Calculated properties

r2SCAN+rVV10 gives Sr2BiSbSe5 in Cmc2_1, no. 36 an electron occupation of the 6s subshell per bismuth atom of 2.0, a Bi 6s-band center vs. VBM (occupied states) of -11.38 eV, an electron occupation of the 6p subshell per bismuth atom of 2.3, an electron occupation of the 5s subshell per antimony atom of 1.9, a Sb 5s-band center vs. VBM (occupied states) of -9.15 eV and an electron occupation of the 5p subshell per antimony atom of 2.5.
r2SCAN gives Pt7ZnSi2 in I4/mmm, no. 139 an electron occupation of the 5d subshell per platinum atom of 9.1, a barycentre of the filled part of the Pt 5d band referenced to the Fermi energy of -3.63 eV, an electron occupation of the 3d subshell per zinc atom of 10, a barycentre of the filled part of the Zn 3d band referenced to the Fermi energy of -7.03 eV, an electron occupation of the 3p subshell per silicon atom of 2.8 and a barycentre of the filled part of the Si 3p band referenced to the Fermi energy of -5.48 eV.
r2SCAN predicts that Pd8In2Bi in C2/m has an electron occupation of the 4d subshell per palladium atom of 9.4, a barycentre of the filled part of the Pd 4d band referenced to the Fermi energy of -2.68 eV, an electron occupation of the 5s subshell per indium atom of 1.1, a barycentre of the filled part of the In 5s band referenced to the Fermi energy of -6.44 eV, an electron occupation of the 5p subshell per indium atom of 2.0 and a barycentre of the filled part of the In 5p band referenced to the Fermi energy of -3.68 eV.
r2SCAN gives Y2ScPtGa3Ge2 in Amm2, no. 38 an electron occupation of the 4s subshell per gallium atom of 1.1, a barycentre of the filled part of the Ga 4s band referenced to the Fermi energy of -7.21 eV, an electron occupation of the 4p subshell per gallium atom of 2.2, a barycentre of the filled part of the Ga 4p band referenced to the Fermi energy of -4.02 eV, an electron occupation of the 4s subshell per germanium atom of 1.3 and a barycentre of the filled part of the Ge 4s band referenced to the Fermi energy of -9.19 eV.
r2SCAN gives Cu2AuSn4 in R-3m, no. 166 an electron occupation of the 5p subshell per tin atom of 2.7 and a barycentre of the filled part of the Sn 5p band referenced to the Fermi energy of -3.56 eV.
r2SCAN predicts that MnAu6Al in I4/mmm, no. 139 has an electron occupation of the 3d subshell per manganese atom of 5.5, a barycentre of the filled part of the Mn 3d band referenced to the Fermi energy of -3.37 eV, an electron occupation of the 5d subshell per gold atom of 9.7, a barycentre of the filled part of the Au 5d band referenced to the Fermi energy of -4.75 eV, an electron occupation of the 3p subshell per aluminum atom of 2.6 and a barycentre of the filled part of the Al 3p band referenced to the Fermi energy of -4.51 eV.
r2SCAN+U gives Ba2La2CoW2O12 in R-3m an electron occupation of the 5p subshell per barium atom of 5.9, a Ba 5p-band center vs. VBM (occupied states) of -11.85 eV, an electron occupation of the 5d subshell per lanthanum atom of 1.1, a La 5d-band center vs. VBM (occupied states) of -3.71 eV, an electron occupation of the 4f subshell per lanthanum atom of 0.2 and a La 4f-band center vs. VBM (occupied states) of -2.61 eV.
r2SCAN gives ScHfPtCu in F-43m, no. 216 an electron occupation of the 3d subshell per scandium atom of 1.8, a barycentre of the filled part of the Sc 3d band referenced to the Fermi energy of -2.68 eV, an electron occupation of the 5d subshell per hafnium atom of 3.1, a barycentre of the filled part of the Hf 5d band referenced to the Fermi energy of -2.80 eV, an electron occupation of the 5d subshell per platinum atom of 8.9 and a barycentre of the filled part of the Pt 5d band referenced to the Fermi energy of -4.28 eV.
r2SCAN gives RbCaPbF7 in Cmcm an electron occupation of the 4p subshell per rubidium atom of 6.0, a Rb 4p-band center vs. VBM (occupied states) of -6.68 eV, an electron occupation of the 6s subshell per lead atom of 0.8, a Pb 6s-band center vs. VBM (occupied states) of -6.04 eV, an electron occupation of the 6p subshell per lead atom of 0.7 and a Pb 6p-band center vs. VBM (occupied states) of -2.94 eV.
r2SCAN gives Sc2Pd5Ge in Pbam, no. 55 an electron occupation of the 4p subshell per germanium atom of 3.0 and a barycentre of the filled part of the Ge 4p band referenced to the Fermi energy of -4.09 eV.
r2SCAN predicts that NbVMo2 in Fm-3m, no. 225 has an electron occupation of the 4d subshell per niobium atom of 4.3, a barycentre of the filled part of the Nb 4d band referenced to the Fermi energy of -2.24 eV, an electron occupation of the 3d subshell per vanadium atom of 3.8, a barycentre of the filled part of the V 3d band referenced to the Fermi energy of -1.52 eV, an electron occupation of the 4d subshell per molybdenum atom of 5.3 and a barycentre of the filled part of the Mo 4d band referenced to the Fermi energy of -2.07 eV.
r2SCAN predicts that ScPtAuIn in F-43m, no. 216 has an electron occupation of the 5s subshell per indium atom of 1.2, a barycentre of the filled part of the In 5s band referenced to the Fermi energy of -6.51 eV, an electron occupation of the 5p subshell per indium atom of 2.5 and a barycentre of the filled part of the In 5p band referenced to the Fermi energy of -3.72 eV.
r2SCAN+rVV10 gives Ba5Ag2N in Fmmm an electron occupation of the 5p subshell per barium atom of 6.0, a barycentre of the filled part of the Ba 5p band referenced to the Fermi energy of -14.27 eV, an electron occupation of the 4d subshell per silver atom of 9.9, a barycentre of the filled part of the Ag 4d band referenced to the Fermi energy of -4.96 eV, an electron occupation of the 2p subshell per nitrogen atom of 4.7 and a barycentre of the filled part of the N 2p band referenced to the Fermi energy of -2.10 eV.
r2SCAN gives LaMg2Pd in Cmcm, no. 63 an electron occupation of the 5d subshell per lanthanum atom of 2.6, a barycentre of the filled part of the La 5d band referenced to the Fermi energy of -1.77 eV, an electron occupation of the 4f subshell per lanthanum atom of 0.2, a barycentre of the filled part of the La 4f band referenced to the Fermi energy of -1.50 eV, an electron occupation of the 4d subshell per palladium atom of 9.5 and a barycentre of the filled part of the Pd 4d band referenced to the Fermi energy of -3.35 eV.
r2SCAN predicts that CaFeRhGe2 in I-4m2, no. 119 has an electron occupation of the 4p subshell per germanium atom of 3.3 and a barycentre of the filled part of the Ge 4p band referenced to the Fermi energy of -3.35 eV.
r2SCAN gives Rb3Cd4F12 in Im-3m, no. 229 an electron occupation of the 4p subshell per rubidium atom of 6.0, a barycentre of the filled part of the Rb 4p band referenced to the Fermi energy of -7.57 eV, an electron occupation of the 4d subshell per cadmium atom of 9.9, a barycentre of the filled part of the Cd 4d band referenced to the Fermi energy of -5.32 eV, an electron occupation of the 2p subshell per fluorine atom of 5.8 and a barycentre of the filled part of the F 2p band referenced to the Fermi energy of -1.84 eV.
r2SCAN+rVV10 predicts that CaLa2N in P-3m1, no. 164 has an electron occupation of the 5d subshell per lanthanum atom of 1.9, a barycentre of the filled part of the La 5d band referenced to the Fermi energy of -1.81 eV, an electron occupation of the 4f subshell per lanthanum atom of 0.2, a barycentre of the filled part of the La 4f band referenced to the Fermi energy of -2.02 eV, an electron occupation of the 2p subshell per nitrogen atom of 3.9 and a barycentre of the filled part of the N 2p band referenced to the Fermi energy of -3.30 eV.
r2SCAN gives Pt5Sb2 in Cmcm, no. 63 an electron occupation of the 5d subshell per platinum atom of 9.0, a barycentre of the filled part of the Pt 5d band referenced to the Fermi energy of -3.46 eV, an electron occupation of the 5s subshell per antimony atom of 1.7, a barycentre of the filled part of the Sb 5s band referenced to the Fermi energy of -10.23 eV, an electron occupation of the 5p subshell per antimony atom of 3.1 and a barycentre of the filled part of the Sb 5p band referenced to the Fermi energy of -4.79 eV.
r2SCAN+rVV10 predicts that Sr6I7Br5 in Amm2, no. 38 has an electron occupation of the 5p subshell per iodine atom of 5.8, an I 5p-band center vs. VBM (occupied states) of -0.98 eV, an electron occupation of the 4p subshell per bromine atom of 5.8 and a Br 4p-band center vs. VBM (occupied states) of -1.75 eV.
r2SCAN gives Pu3SnH in Pm-3m an electron occupation of the 6d subshell per plutonium atom of 2.1, a barycentre of the filled part of the Pu 6d band referenced to the Fermi energy of -2.62 eV, an electron occupation of the 5f subshell per plutonium atom of 5.5, a barycentre of the filled part of the Pu 5f band referenced to the Fermi energy of -1.19 eV, an electron occupation of the 5s subshell per tin atom of 1.1 and a barycentre of the filled part of the Sn 5s band referenced to the Fermi energy of -7.46 eV.
r2SCAN+rVV10 predicts that Rb6H2ICl3 in C2/m, no. 12 has an electron occupation of the 4p subshell per rubidium atom of 6.0, a Rb 4p-band center vs. VBM (occupied states) of -10.38 eV, an electron occupation of the 1s subshell per hydrogen atom of 1.6, a H 1s-band center vs. VBM (occupied states) of -0.12 eV, an electron occupation of the 5p subshell per iodine atom of 5.7 and an I 5p-band center vs. VBM (occupied states) of -1.62 eV.
r2SCAN gives CaY2In9 in P4/mmm, no. 123 an electron occupation of the 4d subshell per yttrium atom of 2.3, a barycentre of the filled part of the Y 4d band referenced to the Fermi energy of -2.21 eV, an electron occupation of the 5s subshell per indium atom of 1.2, a barycentre of the filled part of the In 5s band referenced to the Fermi energy of -5.39 eV, an electron occupation of the 5p subshell per indium atom of 2.0 and a barycentre of the filled part of the In 5p band referenced to the Fermi energy of -3.01 eV.
r2SCAN predicts that cuspidine (Ca4Si2O7F2) has an electron occupation of the 3p subshell per silicon atom of 0.9, a Si 3p-band center vs. VBM (occupied states) of -3.36 eV, an electron occupation of the 2p subshell per oxygen atom of 5.3, an O 2p-band center vs. VBM (occupied states) of -1.88 eV, an electron occupation of the 2p subshell per fluorine atom of 5.8 and a F 2p-band center vs. VBM (occupied states) of -3.52 eV.
r2SCAN predicts that CaPdZn2 in Cmcm, no. 63 has an electron occupation of the 4d subshell per palladium atom of 9.7, a barycentre of the filled part of the Pd 4d band referenced to the Fermi energy of -3.28 eV, an electron occupation of the 3d subshell per zinc atom of 10 and a barycentre of the filled part of the Zn 3d band referenced to the Fermi energy of -7.39 eV.